Simulation summary

Crystal; Symmetry; Case; Functional; Remark; Result
LaBiAl₂O₆; I4̄2m, #121; -1.5% uniaxial strain along [001]; HSE06@PBE; -; calculated band gap 3.96 eV
ScAuGa; P6₃mc, #186; +1.6% biaxial strain in the (0001) plane; DFT (PBEsol); -; density of states within about 0.2 eV of the Fermi level 0.696 states/eV per atom
Ga₄PAs₂Sb; Amm2, #38; -; PBEsol+D3(BJ); -; volume 23.3 Å³/atom
TaRuRhCo; Pmmm, #47; -; PET-OMat-S (machine-learned potential); -; lowest optical phonon at the zone centre (negative if imaginary) 127.9 cm⁻¹
BaSnHfZrO₆; R3m, #160; -; MACE-MPA-0 (machine-learned potential); -; elastic constant C44 46.87 GPa
GaAlN2; P3m1; +2% biaxial strain in the (0001) plane, other dimensions held; DFT (PBEsol); -; "mean distance to the nearest neighbour 1.932 Å; shortest distance from N to its first shell of neighbours 1.912 Å; longest distance from N to its first shell of neighbours 1.979 Å"
CoPdSi₄; R3̄m, #166; -; PET-OMat-S (machine-learned potential); doubtful: it relaxed to a cell whose proportions differ from the given one's by over 8%; formation energy -0.34 eV/atom
SnSSe; -; freestanding sheet; HSE06@PBE; doubtful; electron affinity 5.01 eV
RbFe2TaO6; Imm2; -; PBE+U; -; "lattice constant a 3.644 Å; lattice constant b 8.220 Å; lattice constant c 10.03 Å"
ScInN₂; P4/mmm, #123; -; SCAN; doubtful; hole mass (harmonic mean over directions) 0.530 m_e
Ge₃Si₁₁; Imm2, #44; +1.5% uniaxial strain along [100]; DFT (r2SCAN); -; "hole mass (harmonic mean over directions) 0.199 m_e; energy relative to the unstrained cell 2.361 meV/atom; uniaxial stress, positive in tension 2.454 GPa"
In2GaP3; P3m1; -; HSE06@PBE; -; calculated band gap 1.07 eV
V6CoNi; Pm-3; -; DFT (PBE); -; density of states within about 0.2 eV of the Fermi level 1.091 states/eV per atom
wurtzite AlP; P63mc; -1.2% biaxial strain in the (11-20) plane; WC; -; mean electron effective mass 0.32 m_e
HfGePbO6; P2; -; DFT (PBE); -; mean electron effective mass 1.39 m_e
Mg2CdZn3O6; P3m1; +2% biaxial strain in the (11-20) plane; DFT (PBE); -; strain normal to the (11-20) plane -1.484 %